Calculated properties

Compound; System; Method; Remark; Energy difference between substitutional Mn and the most stable state of Mn there [eV]; Energy of the Mn_Rh–V_Rh pair relative to the most stable Mn state there [eV]; Excess energy of interstitial or interstitialcy Mn over the most favorable Mn state there [eV]
Mn diffusion along the coincidence interface of Rh(111) with Al-terminated α-Al₂O₃(0001); matched at 3:1 surface cells, rotated by 30°, Al2O3 strained by -2.2% and -2.2%; RPBE; "the same calculation in r2SCAN missed its lab check; an idealized interface; the cell's two interfaces act on each other across the thin layer"; 0.00; 0.91; 1.03